formula & case & functional & remark & adsorbate binding energy E$_{b}$ (more negative = stronger binding) [eV] \\
\hline
tris(N,N'-diisopropylformamidinato)indium adsorbed on α-cristobalite SiO2(101) with 4.9 single silanols per nm² & molecularly adsorbed at 0.61 per nm² & ωB97M-V//r²SCAN+rVV10 & the same calculation in r2SCAN+rVV10 missed its lab check & -1.18 \\
BF$_{3}$ adsorbed on silicon (100)-(2×1) terminated with one F per dimer atom & molecularly adsorbed at 0.85 per nm² & RPBE-D3//r²SCAN+rVV10 & not checked against measurements & -0.04 \\
pyrrole adsorbed on hydroxylated monoclinic HfO2(-111), with 2.3 terminal OH and 2.3 bridging OH per nm² & molecularly adsorbed at 0.76 per nm² & RPBE-D3//r²SCAN+rVV10 & not checked against measurements & -0.92 \\
Ta(NMe2)5 adsorbed on amorphous Al2O3 with 7.2 F per nm² & molecularly adsorbed at 0.45 per nm² & r²SCAN+rVV10 & not checked against measurements; partly dissociated, with a bond stretched by over 18%; one small patch, and a learned potential made the glass; the surface is metastable, as it has a lower form; a bond of the surface opens & -2.13 \\